low-density amorphous SiO₂, reaction Si-O + H2O → Si-OH + H-O of one molecule with one Si-O bond, for one representative 1.63 Å Si–O bond, attacked Si coordinated by 4 O, leaving O by 2 Si, Si–O–Si angle 136° by r²SCAN+rVV10 (remark: barely checked against measurements; the glass is a bond-switching model; probably about 0.2 eV too low, to judge by coupled cluster on molecules) → energy of the activated complex relative to the free gas and the bare glass 1.29 eV, barrier to reaction from the molecule's energetically most favourable state beside the bond 1.44 eV